First-principles data

crystal	space group	case	method	remark	result
amorphous multicomponent oxide with In, Ga and Zn cations in a mole ratio of 1:1:2	-	In atom (bonded to 6 O; 3.77 Å from the defect) at interstitial H (charge -1; as a hydroxyl; nearest metals Zn at 2.4 Å, Zn at 2.5 Å, Zn at 2.6 Å, In at 2.8 Å and Zn at 3.1 Å)	HSE06 on r2SCAN geometries	such values missed their lab check, which had only other elements; a learned potential made the glass; it may ionize in a larger cell; metals trap two of the electrons, and in HSE06 such forms are almost never as stable as charge +1	¹¹⁵In NMR quadrupolar coupling parameter C_Q 184 MHz
gaseous ZnHI⁺	-	doublet, cation of: hydridoiodozinc	ωB97X-D3(BJ)	-	Zn-H internuclear distance 1.513 Å; Zn-I internuclear distance 2.590 Å; ∠H–Zn–I 180 deg
FeSi-type RuSi	-	point defect Sn_Si, with the pure elements as reservoirs	HSE06	an unsure finite-size correction; not checked against measurements	defect formation energy E^f for a mid-gap Fermi level 2.07 eV; favoured charge state with the Fermi energy at the middle of the band gap 0.00 e; energy of formation for net charge 0 with the electron chemical potential at the VBM 2.07 eV; energy of formation for net charge -1 with the electron chemical potential at the VBM 2.56 eV
TaAs	I4_1md	free-standing (100) nanofilm (thickness 1.72 nm), 10 atomic layers, 300 K, current along [001]	RPBE on rescaled r2SCAN geometries	not checked against measurements; very sensitive to the Fermi level	ballistic conductance per unit width G/W 1.45 G₀/nm; area-specific ballistic conductance G_bal/A 0.0644 ×10¹⁵ S/m²; ratio of ballistic conductance per cross-sectional area to that of the bulk 3.37; σ/σ_bulk in the constant relaxation time approximation with τ = τ_bulk 1.43
a single Cu adatom on one layer of pseudomorphic Pt on Ru(0001)	-	-	PBEsol	the same calculation in r2SCAN+rVV10 missed its lab check on metal adatoms; the added element's arrangement is assumed	ΔE_ads from the free atom (negative = exothermic) -3.276 eV
amorphous InGaZnO4	-	O atom (bonded to 2 In and 1 Ga; 2.89 Å from the defect) at interstitial H (charge +1; as a hydroxyl; nearest metals Zn at 2.3 Å, In at 2.5 Å, In at 2.6 Å, Ga at 2.8 Å and Zn at 3.0 Å)	LAK on r2SCAN geometries	such values missed their lab check; a learned potential made the glass	¹⁷O quadrupolar coupling constant C_Q 3.37 MHz
a free-standing (011) film of 8 cation layers cut from polar orthorhombic (Pca21) ZrO2	-	polar axis c, with 1 × (O replaced by NH) on each face per 38 Å² cell, faces named by its polarization as cut	r2SCAN+rVV10	not checked against measurements; the film left that phase as it relaxed, and what it became depends on the search	distance between cation planes 1 and 2, counting from the positively polarised side 1.173 Å; distance between cation planes 2 and 3, counting from the positively polarised side 2.489 Å; distance between cation planes 3 and 4, counting from the positively polarised side 1.288 Å; distance between cation planes 4 and 5, counting from the positively polarised side 2.406 Å; distance between cation planes 5 and 6, counting from the positively polarised side 1.288 Å; distance between cation planes 6 and 7, counting from the positively polarised side 2.489 Å
gaseous InF3	-	name: indium trifluoride	r2SCAN-D4//ωB97X-D3(BJ)	not checked against measurements	ionisation energy (vertical) 13.02 eV; first adiabatic ionization energy 12.57 eV; electron affinity (vertical) 1.48 eV; AEA 2.56 eV; vertical detachment energy (VDE) of the anion 3.54 eV
CoSi	P213	Si on Co's site	PBEsol + dilute-defect thermodynamics with r2SCAN vibrations	not checked against measurements; the vibrations' electronic state is unsure	log₁₀ of the thermal-equilibrium defect concentration per lattice site at 400 °C at exact stoichiometry -26.9; log10 of the equilibrium defect concentration per lattice site at 400 °C with 0.2 at.% excess Co -34.0; log10 of the equilibrium defect concentration per lattice site at 400 °C with 0.2 at.% excess Si -12.6
wz-GaN with a cation-site La concentration of 16.7%	-	(0001) film at +1% biaxial strain, one quasi-random Ga40La8N48 cell	r2SCAN+rVV10	-	ECN of Ga 3.9; mean bond distance of Ga to its bonded neighbours 1.974 Å; ECN of La 4.1; mean bond distance of La to its bonded neighbours 2.358 Å; ECN of N 3.5; mean bond distance of N to its bonded neighbours 1.987 Å
Zr-alloyed CaTiO3 perovskite with 6 Zr on the Ti sublattice per 8 formula units	-	one quasi-random cell, stress-free, space group P21, pseudocubic axes a ≤ b ≤ c	r2SCAN+rVV10	not checked against measurements; the cell is polar, so this may be a frozen ferroelectric's response; includes local shifts around the defects	P_ion (formal charges) 6.0 μC/cm2
a-In-Ga-Zn-O (In:Ga:Zn = 3:1:2) containing an H_i defect	-	168-atom sample no. 2	HSE06 (relaxed in HSE06)	a learned potential made the glass; not checked against measurements; the RPA puts such levels lower in energy	charge transition level ε(+1/-1) below the CBM using the lowest-energy site of each charge state (-1 state restricted to the hydride) -0.99 eV; (+1/-1) charge transition level below the conduction band minimum, between the most stable site of each charge state -0.80 eV